When ferroelectric SBT is calculated with r2SCAN, the flatness of the crystal's equilibrium form is 1.03. When MgCd3Te4 (Amm2) is calculated with r2SCAN+rVV10, the flatness of the crystal's equilibrium form is 1. We ran r2SCAN+rVV10 on Hg2BeTe3 (Cmc21) and found that its flatness of the crystal's equilibrium form is 1.14, its Wulff area fraction of the main facet family is 29 %, its average surface energy γ_avg of the Wulff particle is 0.33 J m⁻² and its energy of formation for a particle 5 nanometres in size is -0.166 eV per atom. We ran r2SCAN+rVV10 on wurtzite cadmium(II) selenide and found that its flatness of the crystal's equilibrium form is 1 and its average surface energy γ_avg of the Wulff particle is 0.50 J m⁻². When orthorhombic Cd3MnTe4 (Pmm2) is calculated with r2SCAN+rVV10, the flatness of the crystal's equilibrium form is 1.07. We ran r2SCAN+rVV10 on rhombohedral ordered MgSe0.75S0.25 (R3m) and found that its flatness of the crystal's equilibrium form is 1 and its equilibrium morphology sphericity is 0.90. When orthorhombic diarsenic pentaselenide (Fdd2) is calculated with r2SCAN+rVV10 (remark: with most of the surface rearranged), the flatness of the crystal's equilibrium form is 1.08. We ran r2SCAN+U on monoclinic Fe3CrV4O16 (C2) and found that its flatness of the crystal's equilibrium form is 1.03. We ran r2SCAN+rVV10 on SnSiO3 (P2/c) (remark: with most of the surface rearranged) and found that its flatness of the crystal's equilibrium form is 1.09 and its Wulff area fraction of the main facet family is 27 %. We ran r2SCAN+rVV10 on MgCd2S3 (Cmc21) and found that its flatness of the crystal's equilibrium form is 1.01, its average surface energy γ_avg of the Wulff particle is 0.67 J m⁻² and its energy of formation for a particle 5 nanometres in size is -0.941 eV per atom. We ran r2SCAN on trigonal PbNi2F9 (P321) and found that its flatness of the crystal's equilibrium form is 1, its average surface energy γ_avg of the Wulff particle is 0.52 J m⁻² and its proportion of the equilibrium crystal habit covered by {0001} faces is 0.0 %. We ran r2SCAN+rVV10 on rhombohedral ordered Hg0.5Cd0.5Se0.5S0.5 (R3m) and found that its flatness of the crystal's equilibrium form is 1 and its equilibrium morphology sphericity is 0.90. When monoclinic YbV4O8 (P21/c) is calculated with r2SCAN, the flatness of the crystal's equilibrium form is 1.1, the Wulff area fraction of the main facet family is 22 %, the average surface energy γ_avg of the Wulff particle is 1.24 J m⁻² and the energy of formation for a particle 5 nanometres in size is -2.762 eV per atom. When rhombohedral Ca3ScCrO6 (R-3c) is calculated with r2SCAN, the flatness of the crystal's equilibrium form is 1, the Wulff area fraction of the main facet family is 53 % and the average surface energy γ_avg of the Wulff particle is 1.279 J m⁻². When V3GaN (Cmcm) is calculated with r2SCAN, the flatness of the crystal's equilibrium form is 1.097, the Wulff area fraction of the main facet family is 49 % and the average surface energy γ_avg of the Wulff particle is 2.12 J m⁻². We ran r2SCAN on trigonal InSb3F18 (P-3c1) and found that its flatness of the crystal's equilibrium form is 1.